First-principles data

We ran transition-state theory on HSE06-D3(BJ)//r2SCAN+rVV10 on tricarbonyl(trimethylenemethane)ruthenium adsorbed on a full inhibitor layer of benzotriazole (bound by benzotriazole + OH* → C6H4N3* + H2O; 2.1 per nm²) on non-crystalline SiO₂ with 4.1 surface OH groups per square nanometer (cell footprint 1.45 nm²) (remark: not checked against measurements; one patch of a glass that a learned potential made; the slab has a lower form; with estimated vibrations) and found that its Arrhenius activation energy of molecular desorption at 250 °C is 0.73 eV, its base-10 logarithm of the rate constant for desorption of the intact molecule in s⁻¹ at 150 °C is 8.8, its base-10 logarithm of the rate constant for desorption of the intact molecule in s⁻¹ at 250 °C is 10.5 and its base-10 logarithm of the rate constant for desorption of the intact molecule in s⁻¹ at 350 °C is 11.6.